Task: estimate the r2SCAN+rVV10 result for InSn2Sb [Pmma].
Answer: B0 42 GPa